compound, symmetry, theory, remark, result
RbKMnF₆, "F4̄3m, #216", r2SCAN+U, the magnetic order is undecided, net magnetic moment μ 0.33 μB/atom
CsCo₂F₆, "Fd3̄m, #227", r2SCAN, -, ρ_calc 4.43 g cm⁻³; cohesive energy (E_coh) 4.20 eV atom⁻¹; electronic DOS g(EF) 0.54 per eV per atom
LiMn₂S₃, "Cmc2₁, #36", r2SCAN, the magnetic order is undecided, max. atomic moment 3.85 Bohr magnetons; magnetization 0.00 T; magnitude of the spin polarisation of the Fermi-level density of states 0.0 %; FM stabilisation energy against the most favourable competing order -0.8 meV per magnetic atom
K₂AuBi, "P3̄m1, #164", r2SCAN+rVV10, -, ρ_calc 5.13 g cm⁻³; energy relative to competing phases 155 meV per atom; cohesive energy (E_coh) 2.38 eV atom⁻¹; electronic DOS g(EF) 0.50 per eV per atom
HeCs₂SiF₆, "I4/mmm, #139", r2SCAN0, -, mean atomic volume 20.7 Å³/atom
MoCoB₂, "Pnma, #62", r2SCAN, -, theoretical E_gap 0.00 eV
HgSc₂S₄, "Fd3̄m, #227", r2SCAN+rVV10, -, ρ_calc 4.48 g cm⁻³; energy relative to competing phases -6 meV per atom; cohesive energy (E_coh) 4.72 eV atom⁻¹
Li₃Ni₄O₇, "R3, #146", "r2SCAN+U+rVV10 fit to orders, Monte Carlo", -, TC (energy-mapping method) 195 K